At the PBEsol ΔSCF on r²SCAN+rVV10 geometries level, a surface Ni atom (bonded to 4 Si, and to N of the adsorbate; 0.4 Å above the adsorbate-free surface's top heavy atom) beside intact adsorbed Hf(NEtMe)4 on bare NiSi(010), in the setting Pnma, whose b is the shortest axis (coverage 0.44 per nm²) (remark: its lab check passed, but had no case like this; the thin slab distorts; the surface is metastable, as it has a lower form) shows a Ni 2p3/2 BE shift from the substrate signal of -0.60 eV.